Computed values

Within HSE, Cu2GeSe3 (Cmc21) (-1.5% biaxial strain in the (010) plane) is found to have a longest Cu–X distance (X = first-shell neighbor) of 2.434 angstrom and an εzz (z normal to the (010) plane) of 1.225 %. GdCu2 (Imma) (+3% biaxial strain in the (001) plane) was studied in GGA-PBEsol, where its longest Cu–X distance (X = first-shell neighbor) equals 3.187 angstrom and its εzz (z normal to the (001) plane) equals -3.222 %. Within r²SCAN, CuAl3W10Ti2 (Fmm2, no. 42) (+3% equibiaxial strain in (001)) is found to have a longest Cu–X distance (X = first-shell neighbor) of 2.845 angstrom and an εzz (z normal to the (001) plane) of -1.726 %.